Crystal & Space group & Case & Theory & Remark & Magnetic moment [μB per atom] & expt. \\
\hline
Co2Ga2Se5 & P-3m1 & constrained to the Mn2Ga2Se5 lattice & DFT-LDA & - & 0.07 & - \\
Br2Cl4K2Mn & I4/mmm & under uniaxial strain of -1.2% in the [001] direction & r2SCAN meta-GGA & - & 0.33 & - \\
Fe5Ga2Ge & I4/mmm & - & GGA-PBEsol & - & 0.32 & - \\
BeMnO2 & I-42d & constrained to the BeMgO2 lattice & r2SCAN meta-GGA & - & 1.25 & - \\
Cl6CsFeMn & P312 & - & HSE12s & not the ground state & 1.11 & - \\
Pt3S3Se5V & P3m1 & - & r2SCAN+D3(BJ) & - & 0.10 & - \\
CoNi2 & C2/m & under uniaxial strain of -2% in the [010] direction & vdW-DF2 & - & 0.92 & - \\
FeV & Imma & - & DFT-LDA & - & 0.00 & FeV (CuZn type, Pm-3m): saturation moment per atom 0.49 μB (0 K, ordered state) \\
TiCo5 & F-43m & - & optB86b-vdW & doubtful & 1.05 & - \\
HfV & Pm-3m & up-up-down-down magnetic structure & OFR2 & - & 0.00 & - \\
GaGdRh & P-62m & constrained to the LaRhGa lattice & GGA-PBEsol & - & 2.38 & - \\
MnPd4Pt & C2/m & +1% isotropic strain within the (001) plane & mTASK & - & 0.00 & - \\
BrMnO & Pmmn & - & HSE06 hybrid DFT & - & 1.33 & - \\
Co4EuP3 & P4/mmm & +1% isotropic strain within the (001) plane & r2SCAN meta-GGA & - & 0.86 & - \\
Br6MgV & R-3 & +1.5% isotropic strain within the (0001) plane & r2SCAN meta-GGA & - & 0.12 & - \\
FeRu5Si4 & P4/mmm & - & DFT-LDA & not the ground state & 0.34 & - \\